{"compound": "Sr5MgN2Sb2", "space_group": "I4/mmm", "method": "PBEsol", "polycrystalline shear modulus in the Voigt-Reuss-Hill approximation [GPa]": 43.22, "Young's modulus (Voigt–Reuss–Hill average) [GPa]": 102.3, "highest Γ-point phonon frequency of the simulation cell [cm-1]": 421.9, "Poisson's ratio from the Hill-averaged bulk and shear moduli": 0.184, "vL (polycrystal) [km s⁻¹]": 4.806, "transverse acoustic velocity vT in polycrystalline form [km s⁻¹]": 2.991}